DFT results

Formula; Symmetry; System; Functional; Remark; Result
ordered PtSn0.5Si0.5; Pmn21; (100)-oriented surface, 5.4 Å slab; GGA-PBEsol; doubtful; density of states within about 0.2 eV of the Fermi level 0.453 states/eV per atom
ordered W0.5Mo0.5N; P-3m1; (10-10)-oriented surface, 4.9 Å slab; r2SCAN+D3(BJ); -; work function 4.6 eV
Cd2AsCl; P3m1; (11-20) surface, 4.4 Å film; GGA-PBEsol; -; surface energy 0.1 J/m²
Cu4TiS4; I-42m; (001)-oriented surface, 5.3 Å slab; GGA-PBE; -; surface energy 0.3 J/m²
TaWTi2N4; P3m1; O(N) defect (site 8 of 8), 12.5% O-doped; GGA-PBEsol; -; density of states within about 0.4 eV of the Fermi level 0.406 states/eV per atom
GeSiO4; P-421m; neutral Si-on-Ge antisite, 24-atom cell; GGA-PBEsol; -; "mean outward shift of the defect site's first shell of neighbours -0.065 Å; largest shift of a host atom 0.082 Å"
NbO2; P63/mmc; 2D sheet, thickness of 4 layers; GGA-PBE; -; work function 7.1 eV
SnGeSi4; P3m1; (11-20)-oriented surface, 8.1 Å layer with hydrogen surface passivation; SCAN; doubtful: it includes the strain energy of another functional's geometry; surface energy relative to the bulk and H2 molecules 0.112 J/m²
ordered Sn0.5Si0.5O2; Cmmm; (010)-oriented surface, 9.6 Å slab; PBE0@PBE; -; theoretical band gap 4.0 eV
GaAl3N3P; P3m1; neutral Al(Ga) defect, 32-atom cell, chemical potentials of the pure elements; r²SCAN; doubtful: it includes the strain energy of another functional's geometry; formation energy -1.8 eV
AlN; -; (11-20) slab, with a thickness of about 11 Å; GGA-PBE; -; ionization potential 5.8 eV
ordered Si1.5Ge0.5C; Imm2; (100)-oriented surface, 7.8 Å slab; GGA-PBE; doubtful: it includes the strain energy of another functional's geometry; surface energy 1.4 J/m²